DFT results

At the HISS level, the Si vacancy (V_Si) near the SiO2/4H-SiC(11-20) interface (3-C, 1-O bonded site in 4H-SiC, 0.7 Å from interface 1) (remark: one site in one model; not converged with the cell's size; the same calculation in HSE06 missed its lab check) shows an effective electron correlation energy, U_eff, of the defect in charge state -3 of 1.29 eV.